Calculated properties

diamond cubic Si (Fd-3m), In on Si's site next to interstitial Fe, in its lowest form at each charge / HSE / (+1/0) charge transition level above the VBM at -1.5% hydrostatic volume change: 0.152 eV / (+1/0) charge transition level above the VBM at +1.5% hydrostatic volume change: 0.186 eV / charge transition level ε(+1/0) relative to the VBM at -2% biaxial strain in the (001) plane, most favorable defect orientation: 0.067 eV / charge transition level ε(+1/0) relative to the VBM at +2% biaxial strain in the (001) plane, most favorable defect orientation: 0.043 eV / (+1/0) charge transition level above the VBM at -1% strain under uniaxial stress along [110], most favorable defect orientation: 0.109 eV / (+1/0) charge transition level above the VBM at +1% strain under uniaxial stress along [110], most favorable defect orientation: 0.145 eV
zinc blende indium phosphide, Re on the In site, lowest-energy configuration for each charge state / HSE / (+1/0) charge transition level above the VBM at -1.5% hydrostatic volume change: 0.534 eV / (+1/0) charge transition level above the VBM at +1.5% hydrostatic volume change: 0.574 eV / (+1/0) charge transition level above the VBM at -2% biaxial strain in the (001) plane: 0.461 eV / (+1/0) charge transition level above the VBM at +2% biaxial strain in the (001) plane: 0.455 eV / defect level E(+1/0) − E_v, uniaxially stressed along [110] to -1% strain: 0.498 eV / defect level E(+1/0) − E_v, uniaxially stressed along [110] to +1% strain: 0.528 eV